r2SCAN+rVV10 gives a surface Hf atom (bonded to 3 O and 3 F; 2.7 Å below the adsorbate-free surface's top heavy atom) beside intact adsorbed H2O2 on a-HfO$_{2}$ with F coverage of 6.7 nm⁻² (θ = 0.84 nm⁻²) (remark: one small patch, and a learned potential made the glass; the surface is metastable, as it has a lower form; a bond of the surface opens) a shortest Hf–O bond length of 1.91 Å, a largest bonded Hf–O distance of 2.04 Å, a shortest Hf–F bond length of 2.14 Å and a largest bonded Hf–F distance of 2.25 Å.